Calculated properties

Calculations on Ac3Mg2O9Ta (P-3m1) with DFT-r2SCAN yield a dNN(Ta–O) of 1.97 Å, a dNN(Mg–O) of 2.02 Å and a dNN(Ac–O) of 2.62 Å.

With DFT-r2SCAN, we obtain for BiC2PSc4 (P-6m2) a dNN(Sc–C) of 2.26 Å, a dNN(Sc–P) of 2.67 Å and a dNN(Sc–Bi) of 3.25 Å.